First-principles data

Q: What does r2SCAN meta-GGA give for ScN in Fm-3m (in tension along [110], other stresses relaxed) (remark: past the first instability in r2SCAN)?
A: The length of the most stretched Sc–N bond at 22.5% tensile strain is 2.521 Å, the length of the most stretched Sc–N bond at 25% tensile strain is 2.555 Å, the length of the most stretched Sc–N bond at 27.5% tensile strain is 2.590 Å, the length of the most stretched Sc–N bond at 30% tensile strain is 2.626 Å, the length of the most stretched Sc–N bond at 32.5% tensile strain is 2.662 Å and the length of the most stretched Sc–N bond at 35% tensile strain is 2.698 Å.